{"formula": "alpha-Ti", "case": "+1% uniaxial strain along [0001]", "xc": "HSE06", "computed VBM–CBM gap [eV]": 0.00, "lab value": "unstrained Ti (P63/mmc): band gap = 0 eV (a metal, no gap)"}
{"formula": "CsInRuH6", "sg": "P312", "xc": "HSE06", "computed VBM–CBM gap [eV]": 3.37}
{"formula": "Rh3Pd3Zn3InGa2", "sg": "Cmm2", "case": "at 8 GPa", "xc": "MACE-MPA-0 (machine-learned potential)", "remark": "without LO-TO splitting", "maximum zone-center phonon frequency (no LO-TO splitting) [cm^-1]": 242}
{"formula": "BaSrAl₂Ga₂O₈", "sg": "#147", "xc": "PBEsol", "electron effective mass [mₑ]": 0.38}
{"formula": "GaAl₅Sb₆ (gallium aluminum antimonide)", "sg": "#156", "xc": "PET-OMat-S+D3(BJ) (machine-learned potential)", "volume per atom [A^3/atom]": 29.1}
{"formula": "Co-Ir compound CoIr₅", "sg": "#123", "xc": "HSE06", "electronic density of states near the Fermi level (within about 0.2 eV) [states/eV per atom]": 0.640, "spin polarisation near the Fermi level [%]": -0.39, "maximum spin magnetic moment on a single atom [μ_B]": 2.345}
{"formula": "Rb₂TeO₂F₄", "sg": "#87", "case": "-1.6% uniaxial strain along [001]", "xc": "MS-PBEl", "strain energy [meV/atom]": 0.463, "uniaxial stress (+ tensile, − compressive) [GPa]": -0.256}
{"formula": "LuRbO₂ (lutetium rubidium oxide)", "sg": "#166", "xc": "MACE-MPA-0 (machine-learned potential)", "ΔHf [eV per atom]": -2.63}
{"formula": "2H-SiC", "sg": "P63mc", "case": "+1.5% shear strain between [1-100] and [11-20]", "xc": "r²SCAN+D4", "strain energy [meV/atom]": 1.548, "shearing stress [GPa]": 3.220}
{"formula": "LaAu₂B₂C", "sg": "#139", "xc": "r²SCAN+rVV10", "volume per atom [A^3/atom]": 14.4}
{"formula": "InSbSSe2", "sg": "P3m1", "case": "+3% shear strain between [11-20] and [1-100]", "xc": "HSE06+D3(BJ)", "remark": "without LO-TO splitting", "maximum zone-center phonon frequency (no LO-TO splitting) [cm^-1]": 247}
{"formula": "Ba₃S₂Te", "sg": "#164", "xc": "PBEsol+D3(BJ)", "remark": "without LO-TO splitting", "maximum zone-center phonon frequency (no LO-TO splitting) [cm^-1]": 227}
{"formula": "HfSn3S3Se5", "sg": "P3m1", "xc": "MACE-MPA-0+D3(BJ) (machine-learned potential)", "remark": "without LO-TO splitting", "maximum zone-center phonon frequency (no LO-TO splitting) [cm^-1]": 314}
{"formula": "Mg₃SSe₂", "sg": "#71", "xc": "HSE06", "computed direct band gap [eV]": 2.901}
{"formula": "Ag2ScInS4", "sg": "I-4", "case": "+3.6% shear strain between [001] and [100]", "xc": "PBEsol", "strain energy [meV/atom]": 1.451, "shearing stress [GPa]": 0.554}
{"formula": "RuPtO₄ (ruthenium platinum oxide)", "sg": "#65", "case": "+2.4% biaxial strain in the (001) plane", "xc": "HISS", "remark": "doubtful: the run may have ended in a false, metastable or unconverged electronic or spin state", "computed VBM–CBM gap [eV]": 0.59}
{"formula": "HfPdZnSi₂ (hafnium palladium zinc silicide)", "sg": "#119", "xc": "r2SCAN", "ΔHf [eV per atom]": -0.48}
{"formula": "Lu₂Ge₂O₇", "sg": "#227", "case": "on the lattice of Lu2Si2O7", "xc": "PBEsol", "lowest zone-center optical phonon frequency (negative if imaginary) [cm^-1]": 79.46, "average high-frequency dielectric constant": 4.367, "n_avg (long-wavelength limit, mean over directions)": 2.090, "linear birefringence (e-ray index minus o-ray index)": 0.000}
{"formula": "AuSbAs", "sg": "#156", "xc": "PBEsol", "remark": "without LO-TO splitting", "maximum zone-center phonon frequency (no LO-TO splitting) [cm^-1]": 137}
{"formula": "BaSr3Bi2In2S10", "sg": "Cm", "xc": "DD-r²SCANH+SOC", "computed VBM–CBM gap [eV]": 2.45}
{"formula": "CdGa₄P₄S", "sg": "#160", "xc": "PET-OMAD-S (machine-learned potential)", "ΔHf [eV per atom]": -0.43}
{"formula": "Zn₂Cl₃Br", "sg": "#25", "xc": "LDA", "lowest zone-center optical phonon frequency (negative if imaginary) [cm^-1]": 41.27}
{"formula": "Y₃ZnNiCuAl₃", "sg": "#174", "xc": "r2SCAN", "D_calc [g/cc]": 5.161, "average nearest-neighbour interatomic distance [angstrom]": 2.713, "lattice parameter along the a axis [angstrom]": 6.984, "lattice constant c [angstrom]": 4.078, "average distance from the Zn site to its 9 nearest neighbors [angstrom]": 2.901}
{"formula": "hR24-WB3", "sg": "R-3m", "xc": "rSCAN", "computed VBM–CBM gap [eV]": 0.00}